Calculated properties

We ran r2SCAN on MoY2N4 (Fddd) and found that its ΔE_f is -1.37 eV per atom. When W8Ba8C15 (P1) is calculated with r2SCAN+rVV10, the ΔE_f is 0.02 eV per atom. We ran r2SCAN+rVV10 on CSb3 (P-3m1) and found that its ΔE_f is 0.03 eV per atom. We ran r2SCAN on ZrNbMoN5 (Pnma) and found that its ΔE_f is -0.99 eV per atom. When GaV3C2 (P6_3/mmc) is calculated with r2SCAN, the ΔE_f is -0.60 eV per atom. We ran r2SCAN on GaMo3C2 (P6_3/mmc) (no spin) and found that its ΔE_f is -0.05 eV per atom. When half-Heusler BiNiMg (F-43m) is calculated with r2SCAN, the ΔE_f is -0.21 eV per atom. When AlMgPO (P2) is calculated with r2SCAN+rVV10, the ΔE_f is -1.80 eV per atom. We ran r2SCAN on SrV2O4Se2 (P4mm) and found that its ΔE_f is -2.10 eV per atom. When InFe2Th2 (Immm) is calculated with r2SCAN, the ΔE_f is -0.05 eV per atom. When YSe2F (Imma) is calculated with r2SCAN+rVV10, the ΔE_f is -2.16 eV per atom. We ran r2SCAN on ZrVZn (P-4m2) and found that its ΔE_f is -0.18 eV per atom.